Simulation summary

TiPtGe2 in Pmc21
functional: rev-vdW-DF2
remark: doubtful: it includes the strain energy of another functional's geometry
enthalpy of formation: -0.46 eV atom⁻¹

AgCNS in Pnnm, Cu-on-Ag substitution, 1/8 substitution
functional: GGA-PBEsol
substitution energy E_sub: -0.27 eV

Pb7STe6 in C2/m, Na-on-Pb substitution (site 4 of 4), 1/21 substitution
functional: r²SCAN
unit cell dimension a: 7.889 Å
length of lattice vector b: 4.536 Å
c-axis lattice parameter: 26.19 Å
mean distance between the dopant and its 6 nearest neighbours: 3.244 Å
relative change in mean atomic volume: -0.801 %

β-boron oxide, (010) slab, 4.6 Å thick
functional: GGA-PBEsol
mean nearest-neighbour (NN) spacing: 1.376 Å
slab thickness between the outermost nuclei: 3.296 Å
smallest interatomic separation: 1.342 Å

B2 RhGa in Pm-3m, (110) slab, 10.6 Å thick
functional: WC
WF: 4.92 eV

La2GaAl2Ge in P-6m2, (11-20) surface, 4.3 Å film
functional: HSE
DOS near EF (about ±0.2 eV): 0.673 states/eV per atom

ScHfN2 in P4/mmm, (110) slab, 6.7 Å thick
functional: HSE
DOS near EF (about ±0.2 eV): 0.174 states/eV per atom

CoAs2O6 in P-31m, (10-11) slab, 12.1 Å thick
functional: HSE
remark: not the ground state
valence band maximum below the vacuum level: 8.42 eV